DFT results

formula, system, functional, remark, calculated band gap (counting any defect levels) [eV]
"silicon-doped ZrO2, monoclinic P21/c polymorph, 6.25% cation-site doping", "in-plane cell vectors of the polar phase's (001) plane scaled by -2% biaxial strain, own orientation of lowest energy, one special quasi-random Zr30Si2O64 cell", GGA-PBEsol, not checked against measurements; the monoclinic phase is strongly distorted, 3.97
P21/c monoclinic HfO2 with cation-site Sc (12.5%) and anion-site F (6.25%), "no applied stress, one SQS realization with cell contents Hf28Sc4O60F4", HSE06 on r2SCAN+rVV10 geometries, not checked against measurements, 5.80